Calculated properties

| formula | space group | theory | density [g/cm³] | energy above competing phases [meV/atom] | cohesive energy [eV/atom] | states at Fermi level [per eV per atom] |
|---|---|---|---|---|---|---|
| Pd3 Ta1 | Pm-3m | r2SCAN meta-GGA | 13.57 | 187 | 5.34 | 1.27 |